PBEsol+U+V predicts that orthorhombic YMO [No. 62] (element: Mn) has an average U value from linear response theory of 7.18 eV, a metal–ligand Hubbard ⟨V⟩ (LR) of 1.06 eV and a d-projected weight at the valence-band maximum (VBM) within PBEsol+U+V of 28 %.